When a neutral Ni-on-Ti antisite in NiTi2 (space group Fm-3m) (24-atom cell) is calculated with AM05, the electronic density of states near the Fermi level (within about 0.4 eV) is 1.454 states/eV per atom.
When N_C in zirconium sulfocarbide MAX phase (1 of 8 replaced) is calculated with r²SCAN, the electronic density of states near the Fermi level (within about 0.4 eV) is 0.269 states/eV per atom.